First-principles data

Cd2RuZr3 [P4/mmm] / DFT-r2SCAN / density 8.215 g/cc / ⟨d_NN⟩ 2.934 angstrom / lattice parameter a 3.258 angstrom / unit-cell edge length c 11.41 angstrom / avg. 1NN shell distance (Zr site) 3.089 angstrom
Pt5Co [P4/mmm] / MACE-MPA-0 (machine-learned potential) / lowest optical-branch frequency at the BZ center (negative for an imaginary mode) 53.86 cm^-1
Cs2GeP2 [Ibam] / DFT-PBEsol / lowest optical-branch frequency at the BZ center (negative for an imaginary mode) 39.77 cm^-1 / average high-frequency dielectric constant 6.095 / direction-averaged n(0) 2.469
SrTlSCl [R3m] / DFT-r2SCAN / lowest optical-branch frequency at the BZ center (negative for an imaginary mode) 49.25 cm^-1 / average lattice thermal conductivity at room temperature 1.458 W/(m·K) / lattice thermal conductivity perpendicular to the c axis at room temperature 1.873 W/(m·K) / phonon thermal conductivity along the c-axis at room temperature 0.627 W/(m·K) / isotropic average of the lattice thermal conductivity tensor at room temperature in the absence of isotopic disorder 1.463 W/(m·K)